Simulation summary

* monoclinic hafnium oxide (#14), complex of In replacing Hf and Y replacing Hf, charge -1, spin 1/2, about C1 symmetry, nucleus: Hf with 7 O at 2.06 to 2.16 Å, 2.1 Å from the atom with the most spin: r²SCAN on HSE06 geometries (remark: this charge is never the stable one) net spin within the atom's Voronoi cell -0.017 electrons